Simulation summary

Within r2SCAN+D3(BJ), AlInN2 [Cm] (+0.75% biaxial strain in the (001) plane) is found to have a ⟨ε_∞⟩ of 5.589 and a directionally averaged long-wavelength refractive index of 2.364.
VTi2MoSi8 [#123] was studied in DFT (PBE), where its density of states within about 0.4 eV of the Fermi energy equals 0.424 states/eV per atom.